Simulation summary

harmonic transition-state theory on RPBE//rev-vdW-DF2 predicts that the reaction CCHC(C)O* + O* → CCC(C)O* + OH* on Mo(321) has a common logarithm of the rate constant of the forward reaction in s⁻¹ per site, at 200 °C and unit coverages of -5.4, a common logarithm of the rate constant of the forward reaction in s⁻¹ per site, at 300 °C and unit coverages of -2.1, a common logarithm of the rate constant of the forward reaction in s⁻¹ per site, at 400 °C and unit coverages of 0.2 and a log10(k$_{rev}$/s⁻¹) at 300 °C, per site at unit coverages of 3.3.
harmonic transition-state theory on r2SCAN+rVV10//rev-vdW-DF2 gives the reaction Ru(dmbd)* + O* → Ru(CH3C(CH2)C(CH2)CH2)* + OH* on Ru(10-15) (dmbd: 2,3-dimethylbutadiene) (remark: the same calculation in rev-vdW-DF2 missed its lab check on barriers) a common logarithm of the rate constant of the forward reaction in s⁻¹ per site, at 200 °C and unit coverages of -2.2, a common logarithm of the rate constant of the forward reaction in s⁻¹ per site, at 300 °C and unit coverages of 0.4, a common logarithm of the rate constant of the forward reaction in s⁻¹ per site, at 400 °C and unit coverages of 2.2 and a log10(k$_{rev}$/s⁻¹) at 300 °C, per site at unit coverages of -1.3.